Q: What does RPA@r2SCAN give for ThCr2Si2-type Co2Si2Sr (I4/mmm, No. 139)?
A: The formation energy per atom is -0.42 eV atom⁻¹.

Task: estimate the DFT-LDA result for Al3BN2P2 (P3m1, No. 156) (remark: doubtful: it includes the strain energy of another functional's geometry).
Answer: formation energy per atom -0.43 eV atom⁻¹

Q: What does DFT (PBEsol) give for ordered Cs0.5K0.5GaPb (P4mm, No. 99)?
A: The formation energy per atom is -0.15 eV atom⁻¹.

Q: What does DFT (PBEsol) give for TaNbAsSb (Pc)?
A: The formation energy per atom is -0.33 eV atom⁻¹.

Task: estimate the MS2 result for MgNi2Sb (Fm-3m) (remark: doubtful: it includes the strain energy of another functional's geometry).
Answer: formation energy per atom -0.22 eV atom⁻¹

Q: What does DFT (PBEsol) give for ordered MgS0.2Te0.8 (I-4m2, No. 119)?
A: The formation energy per atom is -0.92 eV atom⁻¹.

Task: estimate the r2SCAN meta-GGA result for SrLa2SnO6 (strontium lanthanum tin oxide) (R-3, No. 148).
Answer: formation energy per atom -3.01 eV atom⁻¹

Task: estimate the DFT-LDA result for ordered Rb0.5Na0.5AgSe (P-3m1, No. 164) (remark: doubtful: it includes the strain energy of another functional's geometry).
Answer: formation energy per atom -0.63 eV atom⁻¹

Q: What does DFT (PBEsol) give for Ti8Ni2AgPd (I4/mmm)?
A: The formation energy per atom is -0.28 eV atom⁻¹.

Task: estimate the vdW-DF3-opt2 result for intermetallic SrCu (R-3m, No. 166).
Answer: formation energy per atom -0.12 eV atom⁻¹

Task: estimate the BLYP result for LaAgZnAl2 (I-4m2).
Answer: formation energy per atom -0.46 eV atom⁻¹

Q: What does DFT (PBEsol) give for ordered Cs1.5Rb0.5CuP (Pm, No. 6)?
A: The formation energy per atom is -0.29 eV atom⁻¹.

Task: estimate the DFT (PBEsol) result for BaSrCa2O4 (Cmmm).
Answer: formation energy per atom -2.75 eV atom⁻¹

Q: What does r2SCAN+D3(BJ) give for As2SSe2 (R-3m, No. 166)?
A: The formation energy per atom is -0.13 eV atom⁻¹.

Q: What does PET-OMat-S (machine-learned potential) give for Al2GaP2Sb (I-4m2, No. 119)?
A: The formation energy per atom is -0.34 eV atom⁻¹.

Task: estimate the r2SCAN meta-GGA result for As2Ga3Sb (P3m1, No. 156).
Answer: formation energy per atom -0.34 eV atom⁻¹

Task: estimate the TPSS result for ordered Mg0.75Zn0.25O (Cmmm, No. 65) (remark: doubtful: it includes the strain energy of another functional's geometry).
Answer: formation energy per atom -2.46 eV atom⁻¹

Task: estimate the HSE06 hybrid DFT result for ordered TaAs0.5P0.5 (R3m, No. 160) (remark: doubtful: it includes the strain energy of another functional's geometry).
Answer: formation energy per atom -0.56 eV atom⁻¹

Task: estimate the MS0 result for Ge3SiTiW (C2, No. 5) (remark: doubtful: it includes the strain energy of another functional's geometry).
Answer: formation energy per atom -0.18 eV atom⁻¹

Q: What does DFT (PBEsol) give for NaHgInBr6 (sodium mercury indium bromide) (P312, No. 149)?
A: The formation energy per atom is -0.99 eV atom⁻¹.

Task: estimate the r2SCAN meta-GGA result for intermetallic Ca2Rh3Pd (R-3m, No. 166).
Answer: formation energy per atom -0.50 eV atom⁻¹

Task: estimate the r2SCAN+rVV10 result for Y5ScWO12 (yttrium scandium tungsten oxide) (P1, No. 1).
Answer: formation energy per atom -3.68 eV atom⁻¹

Task: estimate the r2SCAN meta-GGA result for MgIn2Se2Te2 (P1).
Answer: formation energy per atom -0.78 eV atom⁻¹

Q: What does MACE-MPA-0+D3(BJ) (machine-learned potential) give for ordered Mg0.25Zn0.75O (P-4m2, No. 115)?
A: The formation energy per atom is -1.89 eV atom⁻¹.

Task: estimate the r2SCAN meta-GGA result for intermetallic Ta4Nb3Ti (P4/mmm, No. 123).
Answer: formation energy per atom 0.03 eV atom⁻¹

Q: What does HSE06 hybrid DFT give for Ge3S2Se (Cmcm, No. 63) (remark: doubtful: it includes the strain energy of another functional's geometry)?
A: The formation energy per atom is -0.13 eV atom⁻¹.

Task: estimate the r2SCAN meta-GGA result for Ga5InNPSb4 (Pmm2, No. 25).
Answer: formation energy per atom -0.19 eV atom⁻¹

Q: What does DFT-LDA give for CGeSc2Ti (P4/mmm, No. 123) (remark: doubtful: it includes the strain energy of another functional's geometry)?
A: The formation energy per atom is -0.74 eV atom⁻¹.

Q: What does r2SCAN+rVV10 give for intermetallic NiCu (Pmma, No. 51)?
A: The formation energy per atom is 0.09 eV atom⁻¹.

Q: What does DFT (PBEsol) give for Fe2OS3Zn2 (C222, No. 21)?
A: The formation energy per atom is -0.65 eV atom⁻¹.

Task: estimate the optB88-vdW result for intermetallic Hf5Ni (P4/mmm, No. 123) (remark: doubtful: it includes the strain energy of another functional's geometry).
Answer: formation energy per atom -0.13 eV atom⁻¹

Q: What does SCAN give for intermetallic Ba4ZnAl (P4/mmm, No. 123) (remark: doubtful: it includes the strain energy of another functional's geometry)?
A: The formation energy per atom is -0.14 eV atom⁻¹.